half-Heusler PtTiGe, at 5 GPa / HSE12s / calculated band gap 1.53 eV
BeMgCd2S2Se2 (Pm) / GGA-PBEsol / longitudinal acoustic velocity (polycrystalline average) 4.458 km/s / S-wave velocity of the polycrystalline material 2.177 km/s / θ_D^el 256.8 K